Computed values

- α-PdCl2(110), reaction Pd(NH3)* + 2 Cl* → Pd vacancy + PdCl2(NH3)(g) at a top Pd atom (originally bonded to 4 Cl), 1.55 nm² cell: r2SCAN+rVV10 (remark: not checked against measurements) desorption energy of the etch product 4.06 eV
- Mo(110) with an adatom, reaction Mo(HCOO)2* → Mo(HCOO)2(g) at the added Mo atom (originally bonded to 4 Mo), 1.75 nm² cell: r2SCAN+rVV10 (remark: not checked against measurements; a state may be metastable) desorption energy of the etch product 6.17 eV
- amorphous HfO2 with 6.7 F/nm², reaction HfI3* + F* → Hf vacancy + HfFI3(g) at a top Hf atom (originally bonded to 5 F and 1 O), in-plane supercell area: 1.19 nm2: rev-vdW-DF2//r2SCAN+rVV10 (remark: not checked against measurements; a state may be metastable; one patch of a glass that a learned potential made; the surface is metastable, as it has a lower form) desorption energy of the etch product 3.18 eV
- (111) CaF2, reaction Ca(acac)2* → Ca vacancy + Ca(acac)2(g) at a top Ca atom (originally bonded to 7 F), in-plane supercell area: 1.52 nm2: ωB97M-V//r2SCAN+rVV10 (remark: not checked against measurements; crowded by its periodic images) desorption energy of the etch product 4.61 eV
- surface-fluorinated bixbyite Y2O3(111) (F coverage: 3.1 atoms/nm²), reaction Y(CH3)* + 2 F* → Y vacancy + YF2(CH3)(g) at a top Y atom (originally bonded to 3 O and 3 F), in-plane supercell area: 1.94 nm2: ωB97M-V//r2SCAN+rVV10 (remark: not checked against measurements) desorption energy of the etch product 8.73 eV
- β-ZrF4(-111), reaction Zr(OCH3)* + 3 F* → Zr vacancy + ZrF3(OCH3)(g) at a top Zr atom (originally bonded to 6 F), 1.80 nm² cell: ωB97M-V//r2SCAN+rVV10 (remark: not checked against measurements) desorption energy of the etch product 3.01 eV
- YF3(010), reaction Y(hfac)3* → Y vacancy + Y(hfac)3(g) at a top Y atom (originally bonded to 8 F), 1.66 nm² cell: r2SCAN+rVV10 (remark: not checked against measurements; a state may be metastable; crowded by its periodic images) desorption energy of the etch product 3.86 eV
- amorphous Al2O3 with 7.2 F/nm², reaction Al(NH3)* + 3 F* → Al vacancy + AlF3(NH3)(g) at a top Al atom (originally bonded to 2 O and 2 F), in-plane supercell area: 1.11 nm2: RPBE//r2SCAN+rVV10 (remark: not checked against measurements; a state may be metastable; one patch of a glass that a learned potential made; the surface is metastable, as it has a lower form) desorption energy of the etch product 1.15 eV
- surface-fluorinated bixbyite In2O3(111) (F coverage: 3.4 atoms/nm²), reaction In(CH3)* + 2 F* → In vacancy + InF2(CH3)(g) at a top In atom (originally bonded to 3 O and 3 F), in-plane supercell area: 1.78 nm2: ωB97M-V//r2SCAN+rVV10 (remark: not checked against measurements; a state may be metastable) desorption energy of the etch product 5.04 eV
- Cu(111) slab with an adatom, reaction CuCl(py)* → CuCl(py)(g) (py = pyridine) at the added Cu atom (originally bonded to 3 Cu), in-plane supercell area: 1.37 nm2: r2SCAN+rVV10 (remark: not checked against measurements) desorption energy of the etch product 2.13 eV
- fluorinated anatase TiO2(101) carrying 10.3 F/nm², reaction Ti(hfac)3* + F* → Ti vacancy + TiF(hfac)3(g) at a top Ti atom (originally bonded to 4 O and 2 F), in-plane supercell area: 1.16 nm2: rev-vdW-DF2//r2SCAN+rVV10 (remark: not checked against measurements; a state may be metastable; crowded by its periodic images; the last uptake includes an O atom's return to its site) desorption energy of the etch product 1.79 eV
- α-AlF3(01-12) at the pentacoordinated surface site, reaction Al(SCH3)* + 2 F* → Al vacancy + AlF2(SCH3)(g) at a top Al atom (originally bonded to 5 F), in-plane supercell area: 1.92 nm2: RPBE//r2SCAN+rVV10 (remark: not checked against measurements) desorption energy of the etch product 2.86 eV
- (001) SnF4, reaction SnCl4* → Sn vacancy + SnCl4(g) at a top Sn atom (originally bonded to 6 F), in-plane supercell area: 1.65 nm2: r2SCAN+rVV10 (remark: not checked against measurements; a state may be metastable) desorption energy of the etch product 2.08 eV
- HfF4 (amorphous), reaction HfH* + 3 F* → Hf vacancy + HfHF3(g) at a top Hf atom (originally bonded to 6 F), in-plane supercell area: 1.39 nm2: rev-vdW-DF2//r2SCAN+rVV10 (remark: not checked against measurements; one site of one small amorphous model) desorption energy of the etch product 2.04 eV
- (100) AgCl, reaction Ag(SMe2)* + Cl* → Ag vacancy + AgCl(SMe2)(g) at a top Ag atom (originally bonded to 4 Cl), in-plane supercell area: 1.81 nm2: HSE06-D3(BJ)//r2SCAN+rVV10 (remark: not checked against measurements; the whole slab distorted, so it may not be the real surface) desorption energy of the etch product 2.49 eV
- (10-14) NiCl2, reaction Ni(OCH3)* + Cl* → Ni vacancy + NiCl(OCH3)(g) at a top Ni atom (originally bonded to 5 Cl), in-plane supercell area: 1.44 nm2: HSE06-D3(BJ)//r2SCAN+rVV10 (remark: not checked against measurements) desorption energy of the etch product 3.55 eV
- fluorinated m-ZrO2(-111) with 18.0 F/nm², reaction Zr(OCH3)3* + F* → Zr vacancy + ZrF(OCH3)3(g) at a top Zr atom (originally bonded to already come out onto the surface, 6.4 Å from its site, and has 6 F), 1.33 nm² cell of a rebuilt version of the surface: ωB97M-V//r2SCAN+rVV10 (remark: not checked against measurements; includes a rearrangement of the surface; the surface has many rebuilt forms, and lower ones may exist; the surface is metastable, as it has a lower form) desorption energy of the etch product 3.67 eV
- LaF3(0001), reaction La(hfac)2* + F* → La vacancy + LaF(hfac)2(g) at a top La atom (originally bonded to 9 F), 1.33 nm² cell: HSE06-D3(BJ)//r2SCAN+rVV10 (remark: not checked against measurements; a state may be metastable) desorption energy of the etch product 5.25 eV
- CuCl2(001), reaction Cu(C2H5)2* → Cu vacancy + Cu(C2H5)2(g) at a top Cu atom (originally bonded to 4 Cl), 1.67 nm² cell: rev-vdW-DF2//r2SCAN+rVV10 (remark: not checked against measurements; a lower magnetic state may exist; a state may be metastable; an electron also moves, which the equation doesn't show; its electronic state is in doubt) desorption energy of the etch product 3.33 eV
- β-ZrF4(100) surface, reaction ZrCl2* + 2 F* → Zr vacancy + ZrF2Cl2(g) at a top Zr atom (originally bonded to 6 F), in-plane supercell area: 1.54 nm2: ωB97M-V//r2SCAN+rVV10 (remark: not checked against measurements) desorption energy of the etch product 3.34 eV
- Rh(111) with an adatom, reaction RhCl2(CO)2* → RhCl2(CO)2(g) at the added Rh atom (originally bonded to 3 Rh), 1.55 nm² cell: RPBE//r2SCAN+rVV10 (remark: not checked against measurements; its electronic state is in doubt; r2SCAN+rVV10's magnetism here may be an artefact) desorption energy of the etch product 3.07 eV
- fluorinated wurtzite ZnO(10-10) with 11.9 F/nm², reaction Zn(PMe3)2* + 2 F* → Zn vacancy + ZnF2(PMe3)2(g) at a top Zn atom (originally bonded to 4 F and 1 O), in-plane supercell area: 1.34 nm2: RPBE//r2SCAN+rVV10 (remark: not checked against measurements; a state may be metastable; the surface is metastable, as it has a lower form) desorption energy of the etch product 1.20 eV
- (100) LiF, reaction Li(OCH3)* → Li vacancy + Li(OCH3)(g) at a top Li atom (originally bonded to 5 F), in-plane supercell area: 1.18 nm2: rev-vdW-DF2//r2SCAN+rVV10 (remark: not checked against measurements) desorption energy of the etch product 3.47 eV
- AlOF (amorphous), reaction Al(py)2* + 3 F* → Al vacancy + AlF3(py)2(g) (py = pyridine) at a top Al atom (originally bonded to 4 F and 2 O), 1.39 nm² cell of a rebuilt version of the surface: RPBE//r2SCAN+rVV10 (remark: not checked against measurements; a state may be metastable; crowded by its periodic images; one site of one small amorphous model) desorption energy of the etch product 0.81 eV
- bare (110) surface of rutile SnO2, reaction Sn(CH3COO)4* + 4 H* (on O) → Sn vacancy holding 4 H + Sn(CH3COO)4(g) at a top Sn atom (originally bonded to 5 O), in-plane supercell area: 1.29 nm2: r2SCAN+rVV10 (remark: not checked against measurements; a state may be metastable; crowded by its periodic images; sensitive to the slab's thickness) desorption energy of the etch product 3.52 eV
- ScF3(100) at its fivefold site, reaction Sc(acac)2* + F* → Sc vacancy + ScF(acac)2(g) at a top Sc atom (originally bonded to 5 F), 1.62 nm² cell: ωB97M-V//r2SCAN+rVV10 (remark: not checked against measurements; a state may be metastable; crowded by its periodic images; the vacancy's form may be peculiar to r2SCAN+rVV10) desorption energy of the etch product 4.86 eV
- GaF3(01-12) with one added GaF3 unit, reaction Ga* + 3 F* → GaF3(g) at the added Ga atom (originally bonded to 6 F), in-plane supercell area: 2.01 nm2: RPBE//r2SCAN+rVV10 (remark: not checked against measurements) desorption energy of the etch product 0.95 eV
- MgCl2(10-14), reaction Mg* + 2 Cl* → Mg vacancy + MgCl2(g) at a top Mg atom (originally bonded to 5 Cl), 1.56 nm² cell: HSE06-D3(BJ)//r2SCAN+rVV10 (remark: not checked against measurements) desorption energy of the etch product 3.48 eV
- (01-12) InF3, reaction In(py)* + 3 F* → In vacancy + InF3(py)(g) (py = pyridine) at a top In atom (originally bonded to 6 F), in-plane supercell area: 1.17 nm2: HSE06-D3(BJ)//r2SCAN+rVV10 (remark: not checked against measurements) desorption energy of the etch product 4.38 eV
- (110) ZnF2, reaction Zn(py)2* + 2 F* → Zn vacancy + ZnF2(py)2(g) (py = pyridine) at a top Zn atom (originally bonded to 5 F), in-plane supercell area: 1.65 nm2: rev-vdW-DF2//r2SCAN+rVV10 (remark: not checked against measurements; a state may be metastable) desorption energy of the etch product 3.36 eV
- fluorinated β-Ga2O3(010) with 11.6 F/nm², reaction Ga(OCH3)3* → Ga vacancy + Ga(OCH3)3(g) at a top Ga atom (originally bonded to 3 F and 2 O), in-plane supercell area: 1.37 nm2: rev-vdW-DF2//r2SCAN+rVV10 (remark: not checked against measurements; a state may be metastable; the surface is metastable, as it has a lower form) desorption energy of the etch product 4.96 eV
- fluorinated m-ZrO2(-111) with 18.0 F/nm², reaction Zr(NH3)* + 4 F* → Zr vacancy + ZrF4(NH3)(g) at a top Zr atom (originally bonded to already come out onto the surface, 6.4 Å from its site, and has 6 F), 1.33 nm² cell of a rebuilt version of the surface: RPBE//r2SCAN+rVV10 (remark: not checked against measurements; includes a rearrangement of the surface; the surface has many rebuilt forms, and lower ones may exist; the surface is metastable, as it has a lower form) desorption energy of the etch product -0.21 eV